Simulation summary

[DFT (r2SCAN)] cubic AlPd4U [F-43m] (remark: doubtful: a missing or small moment may come from starting with too little spin, or none): density of states within about 0.2 eV of the Fermi level = 1.836 states/eV per atom
[vdW-DF2] cubic AlFe4Hf [F-43m], moments aligned ↑↑↓↓: density of states within about 0.2 eV of the Fermi level = 1.603 states/eV per atom, largest spin moment on one atom = 0.701 μB, energy relative to the parallel start = 113.2 meV per Fe atom
[LDA (VWN)] tetragonal Ru6FeSb [P4/mmm]: density of states within about 0.2 eV of the Fermi level = 1.107 states/eV per atom
[DFT (r2SCAN)] tetragonal PbGaNi2Fe4 [P-4m2]: density of states within about 0.2 eV of the Fermi level = 0.513 states/eV per atom, spin polarisation near the Fermi level = -26.89 %, largest spin moment on one atom = 2.855 μB
[mBEEF] cubic Rh3W [Pm-3m]: density of states within about 0.2 eV of the Fermi level = 0.654 states/eV per atom, mean Fermi velocity = 4.195 10⁵ m/s, energy relative to the P63/mmc structure = 50.66 meV/atom
[hybrid DFT (HSE06)] Y3PdNiCuSi3 [P-6], +2.4% biaxial strain in the (0001) plane: density of states within about 0.2 eV of the Fermi level = 0.224 states/eV per atom, energy relative to the unstrained cell = 10.23 meV/atom, mean in-plane stress, positive in tension = 3.806 GPa
[DFT (PBEsol)] rhombohedral MoV2CrO6 [R3]: density of states within about 0.2 eV of the Fermi level = 0.601 states/eV per atom, spin polarisation near the Fermi level = -14.00 %, largest spin moment on one atom = 1.756 μB
[DFT (PBEsol)] cubic WCs2Br6 [Fm-3m]: density of states within about 0.2 eV of the Fermi level = 1.209 states/eV per atom, shear modulus (Hill average) = 6.67 GPa, Young's modulus (Hill average) = 16.97 GPa, elastic constant C11 = 18.90 GPa, elastic constant C12 = 9.22 GPa, elastic constant C44 = 8.26 GPa
[DFT (r2SCAN)] cubic WTa3C4 [Pm-3m]: density of states within about 0.2 eV of the Fermi level = 0.343 states/eV per atom
[DFT (PBEsol)] monoclinic Hg2Cd2MgSe5 [C2/m]: density of states within about 0.2 eV of the Fermi level = 0.348 states/eV per atom
[DFT (PBEsol)] orthorhombic Cu6SiGe [Pmm2], uniaxial ε_[100] = -3%, ε⊥ = 0: density of states within about 0.2 eV of the Fermi level = 0.267 states/eV per atom, energy relative to the unstrained cell = 9.451 meV/atom, uniaxial stress, positive in tension = -8.555 GPa
[DFT (LDA)] Mn2Fe3Al4 [P-3m1], at 12 GPa: density of states within about 0.2 eV of the Fermi level = 0.961 states/eV per atom, spin polarisation near the Fermi level = -18.18 %, largest spin moment on one atom = 1.240 μB